According to r2SCAN+rVV10, harmonic, MgBe4Se5 (space group I-4) (element: Mg) has a single-axis r.m.s. atomic displacement √⟨u²⟩ of Mg at T = 298 K (r2SCAN meta-GGA) of 0.102 Å.